First-principles data

Within DD-r2SCAN, the C<sub>O</sub> defect in monoclinic hafnium oxide (P2<sub>1</sub>/c, #14) (O site with Hf coordination number 3 and average bond distance 2.08 Å, supercell moment 0 μB for charge +4, 1 μB for charge +3, metastable atomic arrangement for charge +3) (remark: it has rearranged away from the named sites; such values missed their lab check) is found to have a vertical photoluminescence energy for electron capture at charge +4 of 2.02 eV and a vertical photoionisation energy for electron release from charge state +3 of 4.85 eV.